Simulation summary

PBEsol predicts that trigonal RaGaAs [P3m1] (remark: doubtful: the gap is so narrow that the bands may be crossed or inverted) has a calculated E_g of 0.11 eV.
HSE03 gives rhombohedral Ti₄Ru [R3̄m] a calculated E_g of 0.00 eV.
HSE06 gives the (101) surface of Y3AgZn2 [P4/mmm] (13.4 Å film) a calculated E_g of 0.00 eV.
HSE06 gives a (101̄0) slab of hexagonal Mg₅Bi [P6̄2m] (4.8 Å thick layer) a calculated E_g of 0.00 eV.